According to HSE06+D3(BJ), As on the Te site (next to 3 Hf) in Hf2TaSe4Te2 [#156] (1 in 8) has a N(E) within ~0.4 eV of E_F of 0.264 states/eV per atom.
According to DFT-PBEsol, Ta on the Ge site in tetragonal germanium(IV) oxide (1 in 8) (remark: doubtful: the moment doesn't fit the electron count, so bands are partly filled on this k-mesh) has a total spin magnetic moment of the cell of 0.647 μ_B and a largest single-site spin moment (m_max) of 0.241 μ_B.
At the DFT-r2SCAN level, Lu2GeSiO7 [#8] shows a unit-cell edge length a of 6.813 angstrom, a lattice parameter b of 8.911 angstrom and a cell parameter along the c axis of 4.839 angstrom.
At the DFT-HSE06 level, NiCuAl2 (110) [#123] (8.2 Å film) shows a calculated E_gap of 0.00 eV.
According to DFT-r2SCAN, the (100) surface of In3SnBi [C2/m] (11.4 Å film) has a calculated E_gap of 0.00 eV.
At the r2SCAN+D3(BJ) level, S on the F site in elpasolite Rb2NaTiF6 (1 in 24) (remark: doubtful: the cells may differ in a second way, such as a distortion that only some of them made, so their differences needn't come from the stated change) shows a N(E) within ~0.4 eV of E_F of 0.249 states/eV per atom.
According to r2SCAN+SOC, a neutral Mo vacancy (site 4 of 4) in TaMo3 [#123] (32-atom cell) has a N(E) within ~0.4 eV of E_F of 0.594 states/eV per atom.
At the r2SCAN+SOC level, Hf3Au5 [#123] shows a N(E) within ~0.4 eV of E_F of 0.481 states/eV per atom.